Within transition-state theory with Eckart tunneling on PBE0-D3(BJ)//ωB97X-D3(BJ), the gas-phase reaction H2O + SiCl(OSiH3)3 → HCl + Si(OH)(OSiH3)3 (second reactant: a molecular model of a chloride; surface modeled: silica) (remark: not checked against measurements) is found to have a log10 of the bimolecular rate constant in cm³/(molecule·s) at 100 °C (high-pressure limit) of -25.4, a log10 of the bimolecular rate constant in cm³/(molecule·s) at 200 °C (high-pressure limit) of -23.1, a log10 of the bimolecular rate constant in cm³/(molecule·s) at 300 °C (high-pressure limit) of -21.6 and a log10 of the bimolecular rate constant in cm³/(molecule·s) at 400 °C (high-pressure limit) of -20.5. the exchange reaction GeCl4(g) + AlI3(g) → GeCl3I(g) + AlClI2(g) was studied in transition-state theory with Eckart tunneling on PW6B95-D3(BJ)//ωB97X-D3(BJ) (remark: not checked against measurements), where its log10 of the bimolecular rate constant in cm³/(molecule·s) at 100 °C (high-pressure limit) equals -18.9, its log10 of the bimolecular rate constant in cm³/(molecule·s) at 200 °C (high-pressure limit) equals -18.1, its log10 of the bimolecular rate constant in cm³/(molecule·s) at 300 °C (high-pressure limit) equals -17.6 and its log10 of the bimolecular rate constant in cm³/(molecule·s) at 400 °C (high-pressure limit) equals -17.2. Within transition-state theory with Eckart tunneling on PBE0-D3(BJ)//ωB97X-D3(BJ), the silylation channel of the gas-phase HfI4 + Si2H6 reaction leading to Hf(SiH3)I3 + SiH3I (remark: not checked against measurements) is found to have a log10 of the bimolecular rate constant in cm³/(molecule·s) at 100 °C (high-pressure limit) of -31.4, a log10 of the bimolecular rate constant in cm³/(molecule·s) at 200 °C (high-pressure limit) of -27.8, a log10 of the bimolecular rate constant in cm³/(molecule·s) at 300 °C (high-pressure limit) of -25.5 and a log10 of the bimolecular rate constant in cm³/(molecule·s) at 400 °C (high-pressure limit) of -23.8. the vapor-phase abstraction reaction of WF6 with hydrogen atoms producing WF5 and HF was studied in transition-state theory with Eckart tunneling on PBE0-D3(BJ)//ωB97X-D3(BJ) (remark: not checked against measurements; strong spin-orbit coupling is left out), where its log10 of the bimolecular rate constant in cm³/(molecule·s) at 100 °C (high-pressure limit) equals -15.7, its log10 of the bimolecular rate constant in cm³/(molecule·s) at 200 °C (high-pressure limit) equals -14.7, its log10 of the bimolecular rate constant in cm³/(molecule·s) at 300 °C (high-pressure limit) equals -13.9 and its log10 of the bimolecular rate constant in cm³/(molecule·s) at 400 °C (high-pressure limit) equals -13.3. the gas-phase protolysis Si(CH3)3(N(CH3)2) + HCl → SiCl(CH3)3 + HN(CH3)2 was studied in transition-state theory with Eckart tunneling on CCSD(T)//ωB97X-D3(BJ) (remark: the same calculation in ωB97M-V missed its lab check on rates; overstated, as the saddle lies below the reactants), where its log10 of the bimolecular rate constant in cm³/(molecule·s) at 100 °C (high-pressure limit) equals -16.8, its log10 of the bimolecular rate constant in cm³/(molecule·s) at 200 °C (high-pressure limit) equals -16.3, its log10 of the bimolecular rate constant in cm³/(molecule·s) at 300 °C (high-pressure limit) equals -15.9 and its log10 of the bimolecular rate constant in cm³/(molecule·s) at 400 °C (high-pressure limit) equals -15.6. the exchange reaction TaBr5(g) + SiCl4(g) → TaBr4Cl(g) + SiBrCl3(g) was studied in transition-state theory with Eckart tunneling on PW6B95-D3(BJ)//ωB97X-D3(BJ) (remark: not checked against measurements), where its log10 of the bimolecular rate constant in cm³/(molecule·s) at 100 °C (high-pressure limit) equals -27.0, its log10 of the bimolecular rate constant in cm³/(molecule·s) at 200 °C (high-pressure limit) equals -24.5, its log10 of the bimolecular rate constant in cm³/(molecule·s) at 300 °C (high-pressure limit) equals -22.9 and its log10 of the bimolecular rate constant in cm³/(molecule·s) at 400 °C (high-pressure limit) equals -21.7. the oxidative addition reaction W(CO)5 + SiH2Cl2 → W(SiH2Cl)Cl(CO)5 in the gas phase was studied in transition-state theory with Eckart tunneling on r²SCAN-D4//ωB97X-D3(BJ) (ωB97X-V for some structures) (remark: the same calculation in ωB97M-V missed its lab check on rates; overstated, as the saddle lies below the reactants; may be far slower at low pressure), where its log10 of the bimolecular rate constant in cm³/(molecule·s) at 100 °C (high-pressure limit) equals -15.5, its log10 of the bimolecular rate constant in cm³/(molecule·s) at 200 °C (high-pressure limit) equals -15.4, its log10 of the bimolecular rate constant in cm³/(molecule·s) at 300 °C (high-pressure limit) equals -15.3 and its log10 of the bimolecular rate constant in cm³/(molecule·s) at 400 °C (high-pressure limit) equals -15.2. Within transition-state theory with Eckart tunneling on PBE0-D3(BJ)//ωB97X-D3(BJ), the gas-phase reaction HF + Si(OH)(OSiH3)3 → H2O + SiF(OSiH3)3 (second reactant: a molecular model of a lone silanol; surface modeled: silica) (remark: not checked against measurements) is found to have a log10 of the bimolecular rate constant in cm³/(molecule·s) at 100 °C (high-pressure limit) of -24.3, a log10 of the bimolecular rate constant in cm³/(molecule·s) at 200 °C (high-pressure limit) of -22.2, a log10 of the bimolecular rate constant in cm³/(molecule·s) at 300 °C (high-pressure limit) of -20.8 and a log10 of the bimolecular rate constant in cm³/(molecule·s) at 400 °C (high-pressure limit) of -19.8. the gas-phase abstraction Ir(MeCp)(chd) + O → Ir(cyclo[C(CH2)CHCHCHCH])(chd) + OH (chd: 1,3-cyclohexadiene) was studied in transition-state theory with Eckart tunneling on PW6B95-D3(BJ)//ωB97X-D3(BJ) (remark: not checked against measurements; a lower saddle may exist), where its log10 of the bimolecular rate constant in cm³/(molecule·s) at 100 °C (high-pressure limit) equals -11.2, its log10 of the bimolecular rate constant in cm³/(molecule·s) at 200 °C (high-pressure limit) equals -11.4, its log10 of the bimolecular rate constant in cm³/(molecule·s) at 300 °C (high-pressure limit) equals -11.5 and its log10 of the bimolecular rate constant in cm³/(molecule·s) at 400 °C (high-pressure limit) equals -11.6. Within transition-state theory with Eckart tunneling on r²SCAN-D4//ωB97X-D3(BJ), the insertion GeCl4(g) + SiF2(g) → GeCl3SiClF2(g) (remark: the same calculation in ωB97M-V missed its lab check on rates; may be far slower at low pressure) is found to have a log10 of the bimolecular rate constant in cm³/(molecule·s) at 100 °C (high-pressure limit) of -18.4, a log10 of the bimolecular rate constant in cm³/(molecule·s) at 200 °C (high-pressure limit) of -17.5, a log10 of the bimolecular rate constant in cm³/(molecule·s) at 300 °C (high-pressure limit) of -16.9 and a log10 of the bimolecular rate constant in cm³/(molecule·s) at 400 °C (high-pressure limit) of -16.4. Within transition-state theory with Eckart tunneling on r²SCAN-D4//ωB97X-D3(BJ), the gas-phase protolysis Ir(acac)(CO)2 + CH3OH → Ir(CH3O)(CO)2 + Hacac (Hacac: acetylacetone (enol), acac: acetylacetonate) (remark: the same calculation in ωB97M-V missed its lab check on rates; in ωB97M-V at 300 °C it's limited by the products' separation, so only an upper bound) is found to have a log10 of the bimolecular rate constant in cm³/(molecule·s) at 100 °C (high-pressure limit) of -26.0, a log10 of the bimolecular rate constant in cm³/(molecule·s) at 200 °C (high-pressure limit) of -22.0, a log10 of the bimolecular rate constant in cm³/(molecule·s) at 300 °C (high-pressure limit) of -19.7 and a log10 of the bimolecular rate constant in cm³/(molecule·s) at 400 °C (high-pressure limit) of -18.6. Within transition-state theory with Eckart tunneling on PW6B95-D3(BJ)//ωB97X-D3(BJ), the silylation channel of the gas-phase SiHCl3 + Si2H6 reaction leading to SiH3SiHCl2 + SiH3Cl (remark: not checked against measurements) is found to have a log10 of the bimolecular rate constant in cm³/(molecule·s) at 100 °C (high-pressure limit) of -46.1, a log10 of the bimolecular rate constant in cm³/(molecule·s) at 200 °C (high-pressure limit) of -39.4, a log10 of the bimolecular rate constant in cm³/(molecule·s) at 300 °C (high-pressure limit) of -35.0 and a log10 of the bimolecular rate constant in cm³/(molecule·s) at 400 °C (high-pressure limit) of -31.9. Within transition-state theory with Eckart tunneling on ωB97M-V//ωB97X-D3(BJ), the gas-phase reaction Si(CH3)3(OCH3) + HOSiH2OSiH2OH → Si(CH3)3(OSiH2OSiH2OH) + CH3OH (second reactant: a molecular model of a pair of neighbouring silanols; surface modeled: silica) (remark: not checked against measurements; a proton relay through the neighboring OH wasn't searched, and can be far lower) is found to have a log10 of the bimolecular rate constant in cm³/(molecule·s) at 100 °C (high-pressure limit) of -29.6, a log10 of the bimolecular rate constant in cm³/(molecule·s) at 200 °C (high-pressure limit) of -26.9, a log10 of the bimolecular rate constant in cm³/(molecule·s) at 300 °C (high-pressure limit) of -25.1 and a log10 of the bimolecular rate constant in cm³/(molecule·s) at 400 °C (high-pressure limit) of -23.9. Within transition-state theory with Eckart tunneling on ωB97M-V//ωB97X-D3(BJ), the gas-phase addition Nb((CH3)3CN)(N(CH3)2)3 + H2 → NbH((CH3)3CNH)(N(CH3)2)3 (remark: not checked against measurements; may be far slower at low pressure) is found to have a log10 of the bimolecular rate constant in cm³/(molecule·s) at 100 °C (high-pressure limit) of -29.9, a log10 of the bimolecular rate constant in cm³/(molecule·s) at 200 °C (high-pressure limit) of -26.2, a log10 of the bimolecular rate constant in cm³/(molecule·s) at 300 °C (high-pressure limit) of -23.8 and a log10 of the bimolecular rate constant in cm³/(molecule·s) at 400 °C (high-pressure limit) of -22.0. Within transition-state theory with Eckart tunneling on CCSD(T)//ωB97X-D3(BJ), the gas-phase insertion AlF3 + SiH2 → Al(SiH2F)F2 (remark: the same calculation in ωB97M-V missed its lab check on rates; in ωB97M-V at 300 °C it's limited by collisions, so only an upper bound; overstated, as the saddle lies below the reactants; may be far slower at low pressure) is found to have a log10 of the bimolecular rate constant in cm³/(molecule·s) at 100 °C (high-pressure limit) of -9.3, a log10 of the bimolecular rate constant in cm³/(molecule·s) at 200 °C (high-pressure limit) of -9.3, a log10 of the bimolecular rate constant in cm³/(molecule·s) at 300 °C (high-pressure limit) of -9.2 and a log10 of the bimolecular rate constant in cm³/(molecule·s) at 400 °C (high-pressure limit) of -9.2. Within transition-state theory with Eckart tunneling on r²SCAN-D4//ωB97X-D3(BJ), the gas-phase reaction Hf(N(CH3)2)3Cp + SiH3OH → Hf(N(CH3)2)2(OSiH3)Cp + HN(CH3)2 (second reactant: a molecular model of a lone silanol, in its smallest model; surface modeled: silica) (remark: not checked against measurements; overstated, as the saddle lies below the reactants) is found to have a log10 of the bimolecular rate constant in cm³/(molecule·s) at 100 °C (high-pressure limit) of -12.8, a log10 of the bimolecular rate constant in cm³/(molecule·s) at 200 °C (high-pressure limit) of -13.5, a log10 of the bimolecular rate constant in cm³/(molecule·s) at 300 °C (high-pressure limit) of -13.9 and a log10 of the bimolecular rate constant in cm³/(molecule·s) at 400 °C (high-pressure limit) of -14.2. the exchange reaction In(CH3)3(g) + SiH(CH3)3(g) → InH(CH3)2(g) + Si(CH3)4(g) was studied in transition-state theory with Eckart tunneling on PBE0-D3(BJ)//ωB97X-D3(BJ) (remark: not checked against measurements), where its log10 of the bimolecular rate constant in cm³/(molecule·s) at 100 °C (high-pressure limit) equals -33.5, its log10 of the bimolecular rate constant in cm³/(molecule·s) at 200 °C (high-pressure limit) equals -29.7, its log10 of the bimolecular rate constant in cm³/(molecule·s) at 300 °C (high-pressure limit) equals -27.3 and its log10 of the bimolecular rate constant in cm³/(molecule·s) at 400 °C (high-pressure limit) equals -25.5. the gas-phase abstraction RuCl4 + SiH3 → RuCl3 + SiH3Cl was studied in transition-state theory with Eckart tunneling on ωB97M-V//ωB97X-D3(BJ) (remark: not checked against measurements; in ωB97M-V at 300 °C it's limited by collisions, so only an upper bound; a ground state's spin is unsure; needs a change of spin, so may be far slower; overstated, as the saddle lies below the reactants), where its log10 k at 100 °C (quartet path, high-pressure limit, k in cm³ molecule⁻¹ s⁻¹) equals -9.4, its log10 k at 200 °C (quartet path, high-pressure limit, k in cm³ molecule⁻¹ s⁻¹) equals -9.3, its log10 k at 300 °C (quartet path, high-pressure limit, k in cm³ molecule⁻¹ s⁻¹) equals -9.3 and its log10 k at 400 °C (quartet path, high-pressure limit, k in cm³ molecule⁻¹ s⁻¹) equals -9.2. the gas-phase reaction HN(CH3)2 + cyclo[OSiH2OSiH2] → CH3N(CH3)SiH2OSiH2OH (second reactant: a molecular model of a siloxane ring of two Si; surface modeled: silica) was studied in transition-state theory with Eckart tunneling on PBE0-D3(BJ)//ωB97X-D3(BJ) (remark: not checked against measurements; overstated, as the saddle lies below the reactants), where its log10 of the bimolecular rate constant in cm³/(molecule·s) at 100 °C (high-pressure limit) equals -14.8, its log10 of the bimolecular rate constant in cm³/(molecule·s) at 200 °C (high-pressure limit) equals -14.7, its log10 of the bimolecular rate constant in cm³/(molecule·s) at 300 °C (high-pressure limit) equals -14.6 and its log10 of the bimolecular rate constant in cm³/(molecule·s) at 400 °C (high-pressure limit) equals -14.5. the exchange reaction WO2Cl2(g) + Zn(C2H5)2(g) → WO2(C2H5)Cl(g) + Zn(C2H5)Cl(g) was studied in transition-state theory with Eckart tunneling on r²SCAN-D4//ωB97X-D3(BJ) (remark: not checked against measurements; overstated, as the saddle lies below the reactants), where its log10 of the bimolecular rate constant in cm³/(molecule·s) at 100 °C (high-pressure limit) equals -15.3, its log10 of the bimolecular rate constant in cm³/(molecule·s) at 200 °C (high-pressure limit) equals -15.4, its log10 of the bimolecular rate constant in cm³/(molecule·s) at 300 °C (high-pressure limit) equals -15.5 and its log10 of the bimolecular rate constant in cm³/(molecule·s) at 400 °C (high-pressure limit) equals -15.5. Within transition-state theory with Eckart tunneling on PBE0-D3(BJ)//ωB97X-D3(BJ), the gas-phase reaction MoO2Br2 + Si(OH)(OSiH3)3 → MoO2(OH)Br + SiBr(OSiH3)3 (second reactant: a molecular model of a lone silanol; surface modeled: silica) (remark: not checked against measurements) is found to have a log10 of the bimolecular rate constant in cm³/(molecule·s) at 100 °C (high-pressure limit) of -28.5, a log10 of the bimolecular rate constant in cm³/(molecule·s) at 200 °C (high-pressure limit) of -26.1, a log10 of the bimolecular rate constant in cm³/(molecule·s) at 300 °C (high-pressure limit) of -24.5 and a log10 of the bimolecular rate constant in cm³/(molecule·s) at 400 °C (high-pressure limit) of -23.4. Within transition-state theory with Eckart tunneling on ωB97M-V//ωB97X-D3(BJ), ZrF4 + HCOOH → Zr(HCOO)F3 + HF (gas-phase protonolysis) (remark: this method missed its lab check on rates; overstated, as the saddle lies below the reactants) is found to have a log10 of the bimolecular rate constant in cm³/(molecule·s) at 100 °C (high-pressure limit) of -12.8, a log10 of the bimolecular rate constant in cm³/(molecule·s) at 200 °C (high-pressure limit) of -13.0, a log10 of the bimolecular rate constant in cm³/(molecule·s) at 300 °C (high-pressure limit) of -13.1 and a log10 of the bimolecular rate constant in cm³/(molecule·s) at 400 °C (high-pressure limit) of -13.2. Within transition-state theory with Eckart tunneling on PBE0-D3(BJ)//ωB97X-D3(BJ), the gas-phase addition pathway from MoO2F2 + N2H4 to MoO(NH2NH)(OH)F2 (remark: not checked against measurements; may be far slower at low pressure) is found to have a log10 of the bimolecular rate constant in cm³/(molecule·s) at 100 °C (high-pressure limit) of -21.2, a log10 of the bimolecular rate constant in cm³/(molecule·s) at 200 °C (high-pressure limit) of -20.0, a log10 of the bimolecular rate constant in cm³/(molecule·s) at 300 °C (high-pressure limit) of -19.1 and a log10 of the bimolecular rate constant in cm³/(molecule·s) at 400 °C (high-pressure limit) of -18.4. Within transition-state theory with Eckart tunneling on PBE0-D3(BJ)//ωB97X-D3(BJ), the gas-phase ligand exchange MoOF4 + Al(CH3)3 → MoO(CH3)F3 + Al(CH3)2F (remark: not checked against measurements; overstated, as the saddle lies below the reactants) is found to have a log10 of the bimolecular rate constant in cm³/(molecule·s) at 100 °C (high-pressure limit) of -9.5, a log10 of the bimolecular rate constant in cm³/(molecule·s) at 200 °C (high-pressure limit) of -9.7, a log10 of the bimolecular rate constant in cm³/(molecule·s) at 300 °C (high-pressure limit) of -10.4 and a log10 of the bimolecular rate constant in cm³/(molecule·s) at 400 °C (high-pressure limit) of -10.9. Within transition-state theory with Eckart tunneling on ωB97M-V//ωB97X-D3(BJ), the oxidative addition reaction Ru(CO)3 + CH3OH → RuH(CH3O)(CO)3 in the gas phase (remark: this method missed its lab check on rates; overstated, as the saddle lies below the reactants; may be far slower at low pressure) is found to have a log10 of the bimolecular rate constant in cm³/(molecule·s) at 100 °C (high-pressure limit) of -13.3, a log10 of the bimolecular rate constant in cm³/(molecule·s) at 200 °C (high-pressure limit) of -13.5, a log10 of the bimolecular rate constant in cm³/(molecule·s) at 300 °C (high-pressure limit) of -13.7 and a log10 of the bimolecular rate constant in cm³/(molecule·s) at 400 °C (high-pressure limit) of -13.7. the gas-phase reaction HfCpCl3 + Si(OH)(CH3)(OSiH3)2 → Hf(OSi(CH3)(OSiH3)2)Cl3 + CpH (second reactant: a molecular model of a silanol beside a methyl; surface modeled: a low-k organosilicate) was studied in transition-state theory with Eckart tunneling on PBE0-D3(BJ)//ωB97X-D3(BJ) (remark: not checked against measurements; another of the model's groups binds in the highest saddle, which may lie too low), where its log10 of the bimolecular rate constant in cm³/(molecule·s) at 100 °C (high-pressure limit) equals -24.6, its log10 of the bimolecular rate constant in cm³/(molecule·s) at 200 °C (high-pressure limit) equals -23.3, its log10 of the bimolecular rate constant in cm³/(molecule·s) at 300 °C (high-pressure limit) equals -22.4 and its log10 of the bimolecular rate constant in cm³/(molecule·s) at 400 °C (high-pressure limit) equals -21.8. Within transition-state theory with Eckart tunneling on r²SCAN-D4//ωB97X-D3(BJ), the gas-phase reaction Ru(C2H5)Cp(CO)2 + SiH(NH2)3 → RuH(C2H5)(CO)2 + Si(NH2)3(cyclo[CHCHCHCHCH]) (second reactant: a molecular model of a hydride on nitride; surface modeled: silicon nitride) (remark: not checked against measurements; another of the model's groups binds in the highest saddle, which may lie too low) is found to have a log10 of the bimolecular rate constant in cm³/(molecule·s) at 100 °C (high-pressure limit) of -36.7, a log10 of the bimolecular rate constant in cm³/(molecule·s) at 200 °C (high-pressure limit) of -32.5, a log10 of the bimolecular rate constant in cm³/(molecule·s) at 300 °C (high-pressure limit) of -29.8 and a log10 of the bimolecular rate constant in cm³/(molecule·s) at 400 °C (high-pressure limit) of -27.8. the exchange reaction WCl6(g) + AlH3(g) → WHCl5(g) + AlH2Cl(g) was studied in transition-state theory with Eckart tunneling on r²SCAN-D4//ωB97X-D3(BJ) (remark: not checked against measurements; part of the path wasn't followed, so the barrier may be higher), where its log10 of the bimolecular rate constant in cm³/(molecule·s) at 100 °C (high-pressure limit) equals -15.0, its log10 of the bimolecular rate constant in cm³/(molecule·s) at 200 °C (high-pressure limit) equals -14.5, its log10 of the bimolecular rate constant in cm³/(molecule·s) at 300 °C (high-pressure limit) equals -14.0 and its log10 of the bimolecular rate constant in cm³/(molecule·s) at 400 °C (high-pressure limit) equals -13.7. the gas-phase reaction WCl5 + Si(NH2)4 → W(NHSi(NH2)3)Cl4 + HCl (second reactant: a molecular model of an amino group; surface modeled: silicon nitride) was studied in transition-state theory with Eckart tunneling on PW6B95-D3(BJ)//ωB97X-D3(BJ) (ωB97X-V for some structures) (remark: not checked against measurements; another of the model's groups binds in the highest saddle, which may lie too low; a far lower saddle may exist; overstated, as the saddle lies below the reactants; strong spin-orbit coupling is left out), where its log10 of the bimolecular rate constant in cm³/(molecule·s) at 100 °C (high-pressure limit) equals -13.6, its log10 of the bimolecular rate constant in cm³/(molecule·s) at 200 °C (high-pressure limit) equals -14.1, its log10 of the bimolecular rate constant in cm³/(molecule·s) at 300 °C (high-pressure limit) equals -14.4 and its log10 of the bimolecular rate constant in cm³/(molecule·s) at 400 °C (high-pressure limit) equals -14.6. the exchange reaction WF6(g) + SiH2Cl2(g) → WClF5(g) + SiH2ClF(g) was studied in transition-state theory with Eckart tunneling on ωB97M-V//ωB97X-D3(BJ) (remark: not checked against measurements), where its log10 of the bimolecular rate constant in cm³/(molecule·s) at 100 °C (high-pressure limit) equals -31.8, its log10 of the bimolecular rate constant in cm³/(molecule·s) at 200 °C (high-pressure limit) equals -28.2, its log10 of the bimolecular rate constant in cm³/(molecule·s) at 300 °C (high-pressure limit) equals -25.8 and its log10 of the bimolecular rate constant in cm³/(molecule·s) at 400 °C (high-pressure limit) equals -24.1. the gas-phase reaction CH3C(O)OH + Si(O)(OSiH3)3 → CH2C(O)OH + Si(OH)(OSiH3)3 (second reactant: a molecular model of a non-bridging oxygen, which is an Si-O radical; surface modeled: silica) was studied in transition-state theory with Eckart tunneling on ωB97M-V//ωB97X-D3(BJ) (remark: not checked against measurements; overstated, as the saddle lies below the reactants), where its log10 of the bimolecular rate constant in cm³/(molecule·s) at 100 °C (high-pressure limit) equals -15.8, its log10 of the bimolecular rate constant in cm³/(molecule·s) at 200 °C (high-pressure limit) equals -16.0, its log10 of the bimolecular rate constant in cm³/(molecule·s) at 300 °C (high-pressure limit) equals -16.1 and its log10 of the bimolecular rate constant in cm³/(molecule·s) at 400 °C (high-pressure limit) equals -16.1. the gas-phase oxidative addition Rh(MeCp) + Si2H6 → Rh(MeCp)(SiH3)2 was studied in transition-state theory with Eckart tunneling on ωB97M-V//ωB97X-D3(BJ) (remark: this method missed its lab check on rates; in ωB97M-V at 300 °C it's limited by collisions, so only an upper bound; needs a change of spin, so may be far slower; overstated, as the saddle lies below the reactants; may be far slower at low pressure; a path in another spin may be far faster), where its log10 of the high-pressure-limit rate constant (cm³ molecule⁻¹ s⁻¹) for the triplet pathway at 100 °C equals -9.5, its log10 of the high-pressure-limit rate constant (cm³ molecule⁻¹ s⁻¹) for the triplet pathway at 200 °C equals -9.4, its log10 of the high-pressure-limit rate constant (cm³ molecule⁻¹ s⁻¹) for the triplet pathway at 300 °C equals -9.4 and its log10 of the high-pressure-limit rate constant (cm³ molecule⁻¹ s⁻¹) for the triplet pathway at 400 °C equals -9.4.